Compound & Space group & Case & Method & Result \\
\hline
TiNbRu2Al4 & P-4m2 & - & PBE & a 4.043 angstrom; lattice parameter c 7.357 angstrom; mass density 6.225 g/cm3; ⟨dNN⟩ 2.710 angstrom; average distance between Ru and its 12 nearest neighbours 2.775 angstrom \\
Y2Fe2CuNi6Pt & P-6m2 & 2 + 2 superlattice & MACE-MPA-0 (machine-learned potential) & volume 14.6 A^3/atom \\
Mg2ZnAs2 & P-4m2 & - & PET-OMat-S (machine-learned potential) & E_form -0.40 eV/atom \\
TaNbPb2S4 & P-6m2 & 1/1 superlattice & PBE & density of states N(E) averaged over approximately EF ± 0.4 eV 0.323 states/eV per atom \\